Calculated properties

We ran DFT (PBEsol) on Ti2VAu (space group P4/mmm) and found that its volume is 15.4 Å³ per atom.
When Re3N (space group P-6m2) is calculated with optB88-vdW, the volume is 12.4 Å³ per atom.